A (110)-cut slab of PtPdTe₄ (about 12 Å thick (on the ordered crystal's own axes), with S for the outermost Te) was studied in GGA-PBEsol, where its work function equals 4.92 eV. Within HSE03, the RhCoCu₂Al₆ (112̄0) surface (P3m1, no. 156) (4.1 Å film) is found to have a work function of 4.52 eV. Within HISS, the Nb₄V₂Mo₃ (101̄0) surface (P3̄m1, no. 164) (15.5 Å film) is found to have a work function of 3.97 eV. the TaPd (110) surface (P4/mmm, no. 123) (9.8 Å film) was studied in AM05, where its work function equals 3.89 eV. Within HSE, the VMoC (112̄0) surface (P3m1, no. 156) (7.4 Å film) is found to have a work function of 3.78 eV. the Zr₂Ir (101) surface (I4/mcm, no. 140) (4.3 Å film) was studied in r²SCAN, where its work function equals 3.64 eV. Within WC, the Ti₅Co (101̄0) surface (P6₃/mmc, no. 194) (9.4 Å film) is found to have a work function of 3.14 eV. A (010)-cut slab of Ca₃Pd (about 10 Å thick, with Sr for the outermost Ca) was studied in GGA-PBEsol, where its work function equals 2.50 eV.